First-principles data

Calculations on ordered LiCl0.5I0.5 (No. 166) with PBE yield a unit-cell edge length a of 3.987 Å and a c lattice constant of 19.35 Å.

Calculations on the Cu1 Ti1 (100) surface (No. 62) (film 5.2 angstroms in thickness) with r2SCAN (remark: doubtful: it includes the strain energy of another functional's geometry) yield a surface formation energy of 1.9 J/m².

As measured, bulk InP (cubic (-43m), F-43m) has a band gap of 1.35 eV. Calculations on the ZB indium phosphide (110) surface (film 6.2 angstroms in thickness) with HSE06@PBE yield a computed band gap of 1.2 eV.

With PET-OMat-S (machine-learned potential), we obtain for the B2 C2 Y1 (101) surface (No. 127) (film 5.8 angstroms in thickness) a surface formation energy of 1.8 J/m².

Calculations on the Al1 As3 Ga2 (11-20) surface (No. 156) (film 10.0 angstroms in thickness) with PBEsol yield a computed band gap of 0.7 eV.

With MACE-MPA-0 (machine-learned potential), we obtain for the (11-20) surface of CuPt-ordered Ga2PAs (R3m) (6.0 Å film) a surface formation energy of 0.6 J/m².

With optB88-vdW, we obtain for Bi1 Sb1 Se1 Te2 (No. 160) (remark: doubtful: it includes the strain energy of another functional's geometry) a formation enthalpy of -0.2 eV atom⁻¹.

Calculations on ScInAl2N4 (Pm) with PBE yield a computed widest band gap in the vicinity of the Fermi level of 2.172 eV and a computed E_gap (HOMO-LUMO) of 2.172 eV.

Calculations on Cl on the O site (Cl_O) (site 2 of 4) in Al2 Ga2 O8 Sn1 (No. 12) (4.17% Cl doping) with r2SCAN yield a unit-cell edge length a of 12.06 Å, a length of lattice vector b of 3.085 Å, a c lattice constant of 9.497 Å, a ⟨d⟩ from the doped site to its 3 NNs of 2.424 Å and a per-atom volume change ΔV/V0 of 4.798 %.

With HSE06@PBE, we obtain for the zirconium silicate (110) surface (No. 216) (film 5.8 angstroms in thickness) an E_vac − E_VBM of 6.7 eV.

Calculations on the Ge2 Si2 Ta1 W1 (100) surface (No. 12) (film 4.1 angstroms in thickness) with r2SCAN yield an electronic DOS in a window of about ±0.2 eV centered on the Fermi energy of 0.763 states/eV per atom.

With PBEsol, we obtain for N on the O site (N_O) (next to 1 Ge and 2 Sn) in ordered Sn0.5Ge0.5O2 (No. 65) (substitution level 1/16) a cell spin magnetic moment of 1 Bohr magnetons.

With PBE, we obtain for As1 Ga6 P2 Sb3 (No. 157) a formation enthalpy of -0.2 eV atom⁻¹.

Calculations on the (11-20) surface of YAl2Ge2 (P-3m1) (8.5 Å film) with PBEsol yield an electronic DOS in a window of about ±0.2 eV centered on the Fermi energy of 0.588 states/eV per atom.

Calculations on an ultrathin sheet of ordered Zr0.5Ti0.5Se2 (No. 10) (2 layers thick) with LDA (remark: doubtful) yield an electronic DOS in a window of about ±0.2 eV centered on the Fermi energy of 0.170 states/eV per atom.

Calculations on yttrium tantalate (No. 4) with PBE yield a directionally averaged hole effective mass (harmonic mean) of 1.810 m_0.